compound, space group, system, method, dNN(Cl–Al) at q = 0 [Å], "Cl off-site displacement, q = 0 [Å]"
luzonite Ga0.75Al0.25As, No. 215, "substitutional chlorine impurity at the arsenic site (ClAs), atomically ordered alloy", HSE06, 2.25, 0.97
Al4Sb3As, P-43m, "Cl on As's site, an ordered alloy", DD-RSH-CAM, 2.38, 1.13